Simulation summary

1. tetragonal iridium dioxide (IrO$_2$) (P4$_2$/mnm), vacancy-mediated In diffusion, on Ir's site, paired with a vacancy of Ir: r2SCAN QTAIM (Bader) net atomic charge of In at the saddle point 2.05 e, transition-state indium magnetic moment 0 μB, relaxation volume ΔV$_{rel}$ at the transition state 10.0 Å^3, d$_{min}$(In-O) at the TS 2.06 angstrom
2. hydroxylated cubic bixbyite In$_2$O$_3$(111) (3.4 bridging OH/nm²), surface In atom (bonded to 6 O; 1.7 Å below the adsorbate-free surface's top heavy atom) beside reacted HCl (split into Cl (on In) and H (on O)), coverage 0.56 per nm²: r2SCAN on r2SCAN+rVV10 geometries (remark: other products may be lower) net Bader charge of the indium atom in the ground state 1.93 e, net Bader charge of the core-ionized indium atom, core-hole charge included 2.36 e
3. orthorhombic titanium monosilicide (TiSi) (Pnma), In dopant on a Ti site (InTi): r2SCAN Bader charge on In 0.52 e, magnetic moment on the In atom 0 μB, relaxation volume 8.2 Å^3, d$_{min}$(In-Si) 2.59 angstrom, d$_{min}$(In-Ti) 3.09 angstrom